Calculated properties

- Si, complex formed by arsenic at a substitutional site and interstitial silicon, total magnetic moment 0 μB for q = +3 and 1 μB for q = +2: r2SCAN meta-GGA (remark: one charge is never the lowest (negative U); the pair isn't bound at some charges; one charge would lose its carrier to a band; this method missed its lab check) (3+/2+) level relative to the valence band maximum -0.02 eV, (3+/2+) level's depth below the conduction band minimum 0.79 eV
- rhombohedral BaTiO3 (R3m), Ir on Ti's site: DD-RSH-CAM (remark: spin-orbit coupling matters here, and is left out; less sure for a partly filled d or f shell; a charge may not be stable) (1+/0) level relative to the valence band maximum 2.31 eV, (1+/0) level's depth below the conduction band minimum 2.88 eV, (0/1-) level relative to the valence band maximum 2.41 eV, (0/1-) level's depth below the conduction band minimum 2.79 eV
- an extra W atom in organosilicate glass (SiCOH) with two methyl groups to three Si, mean over cells' lowest sites: HSE06 on r2SCAN geometries (remark: not checked against measurements; the glass is a bond-switching model) (2+/1+) level relative to the valence band maximum 2.06 eV, (1+/0) level relative to the valence band maximum 3.35 eV
- 3C-SiC (#216), platinum on the silicon site, total magnetic moment 0 μB for q = +2 and 1 μB for q = +1: DD-r2SCAN (remark: the same atoms are lower as another defect) (2+/1+) level relative to the valence band maximum 0.83 eV, (2+/1+) level's depth below the conduction band minimum 1.77 eV
- Mg3CdTe4 (P-43m), Ta on Cd's site, an ordered alloy: DD-RSH-CAM (remark: spin-orbit coupling matters here, and is left out; less sure for a partly filled d or f shell) (2+/1+) level relative to the valence band maximum 0.74 eV, (2+/1+) level's depth below the conduction band minimum 2.62 eV, (1+/0) level relative to the valence band maximum 2.41 eV, (1+/0) level's depth below the conduction band minimum 0.95 eV
- Al7BN8 (Cm), interstitial Cl, an ordered alloy: HSE06 hybrid DFT (remark: a lower state may be missing; a charge may not be stable; the carriers may be the host's own; the host's gap may be too narrow; this method missed its lab check) (1-/3-) level relative to the valence band maximum 4.93 eV, (1-/3-) level's depth below the conduction band minimum 0.11 eV
- monoclinic HfO2, complex formed by carbon on the oxygen site and tin on the hafnium site, global-minimum configuration found for each charge state: DD-r2SCAN (remark: not checked against measurements) (4+/2+) level relative to the valence band maximum 2.90 eV, pressure dependence of the (+4/+2) level above EV, d(ET − EV)/dP -17 meV/GPa, pressure derivative of the (+4/+2) level depth below the conduction-band minimum 25 meV/GPa
- Ru atom occupying the B lattice site of a freestanding h-BN single layer: rev-vdW-DF2 (remark: such values missed their lab check) (1+/0) level relative to the valence band maximum 0.06 eV, vacuum-referenced (+1/0) charge transition level -5.92 eV, (0/1-) level relative to the valence band maximum 3.18 eV, vacuum-referenced (0/-1) charge transition level -2.79 eV